Simulation summary

reaction Al(iPr-amd)Cl2* → AlCl2* + iPr-amd* on Al-terminated θ-CuAl2(001), iPr-amd: N,N'-diisopropylacetamidinate | harmonic transition-state theory on RPBE//rev-vdW-DF2 | log10 of the backward rate constant in s⁻¹ (300 °C, per site at unit coverages) -1.1 | log10 of the reaction probability per collision from the gas (300 °C) -21.7
amorphous SiO<sub>2</sub> surface bearing 4.1 OH groups per nm², reaction O-[C3H9Si]* + Hf(MeCp)2Me(OMe) → O-Hf(MeCp)2(OMe)* + [C3H9Si]Me (Hf(MeCp)2Me(OMe) = methoxo(methyl)bis(methylcyclopentadienyl)hafnium) at a full inhibitor layer of (dimethylamino)trimethylsilane (bound by SiMe3(NMe2) + H* → SiC3H9* + C2H7N; 2.8 per nm²), less one molecule per cell,, supercell area 1.45 nm², p<sub>gas</sub> = 10 Pa | transition-state theory on rev-vdW-DF2//r2SCAN+rVV10 (remark: not checked against measurements; an unconfirmed saddle; one patch of a glass that a learned potential made; the slab has a lower form; with estimated vibrations) | log10 of the rate constant of the reaction from the adsorbed state in s⁻¹ (250 °C) -10.7
single Nb atom on freestanding pristine monolayer 1T-SnS<sub>2</sub>, at the transition state for crossing the sheet | r2SCAN+rVV10 (remark: the spin state depends on the k-mesh) | Hirshfeld moment of Nb 0.07 μB | net spin moment 1 μB
wz-AlN:Sc (25 at.% of cations) with Sc in unbroken [0001] columns, stress-free conditions, Al<sub>36</sub>Sc<sub>12</sub>N<sub>48</sub> computational cell, concerted polarization reversal of the whole cell via the layered hexagonal geometry | PBEsol (remark: not checked against measurements) | switching barrier 100.3 meV per formula unit | energy of the reversed state relative to the start, with the dopants left in place 0.0 meV per formula unit
wurtzite AlN with B on 8.33% of the cation sites and La on 8.33% of the cation sites, stress-free, one quasi-random Al40B4La4N48 cell, single domain | r2SCAN+rVV10 (remark: not checked against measurements) | elastic constant C11 308 GPa | elastic constant C12 121 GPa | elastic constant C13 117 GPa | elastic constant C33 325 GPa | elastic constant C44 94 GPa
Ru(0001)-(2×2) with 0.25 ML of O in hcp sites, surface Ru atom (bonded to 9 Ru, and to Cl of the adsorbate; 1.2 Å below the adsorbate-free surface's top heavy atom; one of 3 alike) beside reacted MoOCl4 (split into Cl3MoO (on O and Ru) and Cl (on Ru)), adsorption density 0.99 nm⁻² | PBEsol ΔSCF on r2SCAN+rVV10 geometries (remark: its lab check passed, but had no case like this; other products may be lower) | core-level Ru 3d5/2 binding energy (from the Fermi level, calibrated to one measured line) 279.73 eV | core-level Ru 3d5/2 binding-energy shift (relative to the substrate's own line) -0.26 eV
slab of Si(110) whose top-layer atoms are each capped with one H, etch step (*Si)(*SiH)SiF2 + HCl(g) → (*SiH)SiClF2 + *SiH (HCl breaking the Si-Si back bond; once the site has reacted with 1 HF), 1.25 nm² surface cell | r2SCAN+rVV10 | zero-point correction to the activation barrier (from the adsorbed state) -0.08 eV | zero-point correction to the transition-state energy (relative to the separated reactants) -0.04 eV | zero-point correction to the adsorption energy before reaction 0.04 eV | zero-point correction to the reaction energy (from the separated reactants to the product) 0.07 eV
two H trapped at one O vacancy in amorphous In–Zn–O with an In:Zn cation ratio of 1:1, electron chemical potential at the CBM, 7 sampled sites that can bind excess electrons | DD-PBE0 (remark: a learned potential made the glass; not checked against measurements) | share of sites whose stable charge is +2 100 %
Cl at the Cu(111)/TiN(111) coincidence interface with N-terminated TiN, 1 solute per 0.66 nm², 4:3 surface unit cell match, twist angle 30°, TiN strain -2.4% and -2.4% | RPBE (remark: not checked against measurements; an idealized interface, with no sites tried inside the TiN) | segregation energy from a substitutional site in bulk Cu (negative if bound) (most stable site) -0.53 eV
the gas-phase reaction Ti(vinyl)4 → Ti(vinyl)3 + vinyl | PBE0-D3(BJ) (remark: not checked against measurements) | bond dissociation enthalpy at 298 K 243.6 kJ/mol | reaction entropy at 298 K and 1 bar 146 J/(mol K)
amorphous InGaZnO<sub>4</sub> quenched at 3 K/ps, O atom (neighbours Ga at 1.84 Å (which has 4 O), Ga at 1.86 Å (4 O), In at 2.19 Å (5 O)), defect-free, melt-quenched sample 2, broadened by 1 eV, energy scale aligned to the experimental peak of ZnO | LAK with a full core hole on r2SCAN geometries (remark: not checked against measurements; a learned potential made the glass) | peak cross-section of the O K-edge absorption (1st of 2 peaks) 1.15 Mb | peak cross-section of the O K-edge absorption (2nd of 2 peaks) 0.41 Mb
(benzene)(1,3-cyclohexadiene)ruthenium adsorbed on bare RuO2(110), coverage 0.85 per nm², reacted: 1 of its C on 1 O, rearranged, and in the adsorbate 1 C-H bond opened and 1 Ru-H bond formed | r2SCAN+rVV10 (remark: this method missed its lab check; the slab's magnetism is unchecked; the slab's magnetism is probably much exaggerated; other products may be lower) | reactive adsorption energy from the gas (negative if exothermic) -1.86 eV
elementary step Rh(CO)<sub>2</sub>* → Rh(CO)* + CO* on Si-terminated RhSi(011) in the MnP structure (b < a < c setting) | optB88-vdW//rev-vdW-DF2 (remark: the same calculation in rev-vdW-DF2 missed its lab check) | activation barrier from the adsorbed reactant 0.87 eV
clean (110)-oriented RuAl surface, surface Ru atom (bonded to 6 Al and 4 Ru, and to 2 C and Ni of the adsorbate; 0.2 Å above the adsorbate-free surface's top heavy atom; one of 2 alike) beside intact adsorbed NiCp2, adsorption density 1.00 nm⁻² | r2SCAN+rVV10 (remark: partly dissociated, with a bond stretched by over 18%) | bond length Ru-Ni (to the adsorbate) 2.49 Å
hydrogenated amorphous silicon carbonitride (SiCN:H) with 21% H (modelled as Si46N32C26H28), reaction Si-H + HF → Si-F + H2 of one molecule with one Si-H bond, mean over 3 typical bonds | r2SCAN+rVV10 (remark: this method missed its lab check on reaction energies; the glass is a bond-switching model; this glass's gap and easiest reactions may be those of defects) | reaction energy (from the free gas and the empty glass, with the by-product removed to the gas, negative if favourable) -1.53 eV
electron-induced dipolar dissociation of gaseous AlI<sub>2</sub> into I⁻ and AlI⁺ | PBE0-D3(BJ)//ωB97X-D3(BJ) (remark: not checked against measurements) | thermochemical threshold energy at 0 K 7.51 eV
gaseous GaMe2(NiPr2), name: (diisopropylamido)dimethylgallium | ωB97X-D3(BJ) | Hirshfeld charge on the Ga atom 0.49 e | Hirshfeld charge on each methyl ligand -0.17 e | Hirshfeld charge on the diisopropylamido ligand -0.17 e
WC (tungsten carbide) (P-6m2), freestanding 1.33-nm-diameter nanowire oriented along the [0001] direction, wire stoichiometry W<sub>19</sub>C<sub>19</sub>, 38 atoms in the 1D unit cell | RPBE on rescaled r2SCAN geometries (remark: this method missed its lab check on elements' work functions; partly reconstructed from the ideal cut) | work function 4.80 eV
a stack of amorphous HfO2 on amorphous Al2O3, interface 1 | r2SCAN (remark: one small model of the interface; the same calculation in HSE06 missed its lab check) | valence band offset (VBM of amorphous HfO2 less that of amorphous Al2O3) 0.10 eV | conduction band offset (CBM of amorphous Al2O3 less that of amorphous HfO2) -0.17 eV
gaseous InH2(OH), name: dihydrido(hydroxo)indium | ωB97X-D3(BJ) | zero-point energy 0.684 eV | lowest harmonic wavenumber 392 cm-1 | highest harmonic wavenumber 3907 cm-1
Zn-substituted anatase TiO<sub>2</sub> with 1 Zn on the Ti sublattice and 1 vacancy on the O sublattice per 12 f.u., relaxed to zero stress, lowest-energy configuration sampled | PBEsol (remark: the same calculation in r2SCAN+rVV10 missed its lab check; these methods wrongly put other TiO2 phases below rutile) | energy relative to the rutile phase -46.2 meV per formula unit
monoclinic As2Se3 (P21/c), interstitial Ru | r2SCAN+rVV10 | Bader charge of the Ru atom (defect charge +2) 0.46 e | Bader charge of the Ru atom (defect charge +1) 0.40 e | Bader charge of the Ru atom (defect charge 0) 0.20 e | Bader charge of the Ru atom (defect charge -1) 0.21 e | Bader charge of the Ru atom (defect charge -2) 0.16 e
surface reaction (CH<sub>3</sub>)<sub>3</sub>CN_ad → CH<sub>3</sub>C(CH<sub>2</sub>)(CH<sub>3</sub>)N_ad + H_ad on Si-terminated MoSi<sub>2</sub>(112) (tetragonal phase) in the presence of 7.3 coadsorbed N per nm², surface cell area 1.24 nm² | harmonic transition-state theory on optB88-vdW//rev-vdW-DF2 (remark: the same calculation in rev-vdW-DF2 missed its lab check on clean surfaces' barriers; the surface itself rearranges; the layer rearranges into a higher form than its reference, and a lower one may exist; the layer has a lower arrangement that the search missed; may include a further rebuilding of the surface; may be too fast, as any rise to the separated fragments isn't counted) | log10 of the backward rate constant in s⁻¹ (300 °C, per site at unit coverages) -8.9
NH2 adsorbed on TiN(111), with a full layer of O in the places of the next N, and H on one O in three, coverage 1.08 per nm², intact | RPBE (remark: not checked against measurements; an idealized termination; at best metastable, as a reacted form is lower in r2SCAN+rVV10; a bond of the surface opens) | adsorption energy (negative if bound) -2.04 eV
the reaction cyclo[CCHCH(O)CHCH]* → cyclo[CCCH(O)CHCH]* + H* on Ir(211) | r2SCAN+rVV10//rev-vdW-DF2 (remark: the same calculation in rev-vdW-DF2 missed its lab check) | activation barrier from the adsorbed reactant 0.58 eV
the gas-phase reaction VH4 → VH3 + H | r2SCAN-D4//PBE0-D3(BJ) (remark: not checked against measurements) | bond dissociation enthalpy at 298 K 178.4 kJ/mol
process HCl + Ga(OH)<sub>2</sub>(NH<sub>2</sub>)(H<sub>2</sub>O) → NH<sub>3</sub> + GaCl(OH)<sub>2</sub>(H<sub>2</sub>O) in the aqueous phase, un-ionized molecules at 1 M in pure water, without explicit solvation | LC-ωPBE-D3(BJ)/SMD//B3LYP-D4 (remark: checked against only a few measurements) | Gibbs energy of reaction at 25 °C -18.1 kJ/mol
the gas-phase reaction HfCp(OtBu)3 → HfCp(OH)(OtBu)2 + Me2C=CH2 | PBE0-D3(BJ) (remark: not checked against measurements) | reaction enthalpy at 298 K 78.7 kJ/mol | reaction entropy at 298 K and 1 bar 186 J/(mol K)
gaseous NHCl2⁻, doublet, in loosely held pieces, anion of: dichloroamine | ωB97X-D3(BJ) | zero-point energy 0.373 eV
[Co(C<sub>2</sub>H<sub>2</sub>N<sub>3</sub>)(H<sub>2</sub>O)<sub>5</sub>]+ in aqueous media, octahedral, quartet, ligand bound by 1 ring N; ligand, in any protonation state: 1,2,4-triazole | B3LYP-D4/C-PCM with 12 explicit outer waters | mean bond length from Co to the ligand's ring N 2.077 Å | mean bond length from Co to water 2.165 Å | number of hydrogen bonds donated to the outer waters 9 | number of hydrogen bonds accepted from the outer waters 7
CCOH* dissociation to CCO* + H* at the (211) surface of rhodium | optB88-vdW//rev-vdW-DF2 (remark: not checked against measurements) | reaction energy (each species adsorbed separately) -0.14 eV
gaseous BH(PH3), name: hydrido(phosphine)boron | ωB97M-V without VV10//ωB97X-D3(BJ) (remark: not checked against measurements) | mean static electronic polarizability 7.77 Å³